Formula; Space group; System; Theory; Ionization potential [eV]
cubic CsNaMoO4; F-43m, cubic; (100) slab; r2SCAN+rVV10; 7.04
MoO(PO4); P4/n; (001) surface; DFT-r2SCAN; 6.33
tetragonal CdZnF4; I4_1/a, tetragonal; (001) slab; DFT-r2SCAN; 8.83
K3SbO; P-1; (001) surface; r2SCAN+rVV10; 2.24